First-principles data

HSE06 run on CaZn₃Ga in I4mm, (100) face, 4.2 Å film (remark: doubtful: it includes the strain energy of another functional's geometry) finished: surface energy γ = 0.9 J m-2
WC run on Cr₂FeAl in F-43m, (110) face, 6.0 Å film (remark: doubtful: it includes the strain energy of another functional's geometry) finished: surface energy γ = 2.6 J m-2
r2SCAN run on TiRu2Ni3Al4 in P4mm, (110) surface, 8.4 Å film finished: surface energy γ = 2.0 J m-2
BEEF-vdW run on In₃Te in Pnma, (001) face, 9.7 Å film (remark: doubtful: it includes the strain energy of another functional's geometry) finished: surface energy γ = 0.2 J m-2
r²SCAN+D4 run on Na₄InBr₅ in I4/m, (100) face, 14.4 Å film finished: surface energy γ = 0.2 J m-2
r2SCAN run on IrPt8 in I4/mmm, (001) surface, 7.8 Å film finished: surface energy γ = 2.1 J m-2
HSE06 run on Ni₃Si₄ in C2/m, (001) face, 17.9 Å film (remark: doubtful: it includes the strain energy of another functional's geometry) finished: surface energy γ = 1.6 J m-2
HSEsol run on D019 Fe₃Ga, (10-10) face, 8.8 Å film (remark: doubtful: it includes the strain energy of another functional's geometry) finished: surface energy γ = 1.8 J m-2